First-principles data

DFT (r2SCAN) predicts that Hf<sub>8</sub>Zr<sub>2</sub>C<sub>7</sub>N in P1, triclinic (near configuration) has a shortest N–N distance of 3.238 Å.

r²SCAN+SOC predicts that N<sub>i</sub><sup>×</sup> in Nb<sub>5</sub>B<sub>2</sub>As in Fmmm, orthorhombic (32-atom cell, μ<sub>i</sub> = μ<sub>i</sub>(pure element)) has a formation energy of -0.31 eV.

HISS gives a neutral Cu interstitial in SrMgCu2 in P63/mmc (32-atom cell) a density of states within about 0.4 eV of the Fermi energy of 0.390 states/eV per atom.

hybrid DFT (HSE06) predicts that a neutral Si vacancy in Y3Rh9Sn3Si2 in P-62m (34-atom cell) has a density of states within about 0.4 eV of the Fermi energy of 0.291 states/eV per atom.

r²SCAN+rVV10 gives Vac<sub>Sn</sub><sup>×</sup> (site 2 of 2) in K<sub>3</sub>AuSn<sub>4</sub> in Pmmn, orthorhombic (32-atom supercell) (remark: doubtful: the moment doesn't fit the electron count, so bands are partly filled on this k-mesh) a net spin magnetization integrated over the cell of 0.667 Bohr magnetons and a largest local magnetic moment (spin contribution) of 0.072 Bohr magnetons.

r²SCAN+rVV10 gives Vac<sub>W</sub><sup>×</sup> (next to 6 Se) in W<sub>3</sub>Se<sub>2</sub>Te<sub>4</sub> in P-6m2, hexagonal (36-atom supercell) an avg. 1NN radial relaxation around the defect (+ outward, − inward) of 0.053 Å and a largest displacement of a host atom of 0.101 Å.

r²SCAN+D3(BJ) predicts that Vac<sub>O</sub><sup>×</sup> (5-fold site) in C<sub>2</sub>BiO<sub>3</sub> in C2/m, monoclinic (36-atom supercell) has a largest displacement of a host atom of 0.242 Å.

MACE-MPA-0 (machine-learned potential) predicts that the (010) face of NiSbAs in Pmn2<sub>1</sub>, orthorhombic (9.8 Å thick) has a surface energy per unit area of 0.95 J m-2.

r²SCANh gives He<sub>i</sub><sup>×</sup> in CsCr<sub>5</sub>S<sub>8</sub> in C2/m, monoclinic (28-atom supercell) (remark: not the ground state) a theoretical widest band gap in the vicinity of the Fermi level of 1.688 eV, a theoretical energy of the lowest unoccupied state relative to the highest occupied state of 1.688 eV, a net spin magnetization integrated over the cell of 30 Bohr magnetons and a largest local magnetic moment (spin contribution) of 2.978 Bohr magnetons.

hybrid DFT (HSE06) predicts that a film, in (101) orientation, of Ca<sub>5</sub>Ag<sub>4</sub>Zn (approximately 7 Å thick, {510} in cubic notation) has a density of states within about 0.2 eV of the Fermi energy of 0.462 states/eV per atom.

DFT (r2SCAN) predicts that Mn substituting for Co (site 1 of 2) in FeCo3Ni12 in P4/mmm (8.33% Mn) has a density of states within about 0.4 eV of the Fermi energy of 0.920 states/eV per atom, a spin polarization ratio near the Fermi energy of -70.40 %, a net spin magnetization integrated over the cell of 72.45 Bohr magnetons and a largest local magnetic moment (spin contribution) of 3.649 Bohr magnetons.

DFT (r2SCAN) gives CaTaN<sub>2</sub> in R-3m, rhombohedral a lattice parameter a of 3.169 Å, a length of lattice vector c of 16.68 Å, a density of 8.552 g/cm^3, a ⟨d<sub>NN</sub>⟩ of 2.240 Å and a mean separation ⟨d⟩ between calcium and its 6 closest neighbors of 2.430 Å.